DFT results

hexagonal InGaO3 (P63/mmc), +0.8% biaxial strain in the (11-20) plane | DFT (PBEsol) (remark: without LO-TO splitting) | ω_max(Γ) 635 cm^-1